DFT results

formula  space group  case  theory  remark  result
Cu (copper)  -  -  PBE+SOC  -  DOS within ~0.2 eV of EF 0.303 states/eV per atom; mean Fermi speed 10.88 10⁵ m/s
PbGe₃  C2/m  -  revPBE  -  DOS within ~0.2 eV of EF 0.124 states/eV per atom
β-PtTi  -  -  LDA  -  DOS within ~0.2 eV of EF 1.476 states/eV per atom; mean Fermi speed 3.788 10⁵ m/s
Nb₆PbGe  P-6m2  with the lattice vectors of V₆PbGe  optB86b-vdW  -  DOS within ~0.2 eV of EF 0.979 states/eV per atom
WHf3Si4  Pmm2  -  LAK  -  DOS within ~0.2 eV of EF 0.431 states/eV per atom
Pb₂GeSi  R3m  -  PBE  -  DOS within ~0.2 eV of EF 0.558 states/eV per atom; mean Fermi speed 7.419 10⁵ m/s
LaCo₂Ge₂  I4/mmm  pressure: 8 GPa  AM05  doubtful: the average over energy may be far from the value at the Fermi level itself, and can even change the other way  DOS within ~0.2 eV of EF 0.781 states/eV per atom
WIrO₄  P-6m2  -  r²SCAN+rVV10  -  DOS within ~0.2 eV of EF 0.942 states/eV per atom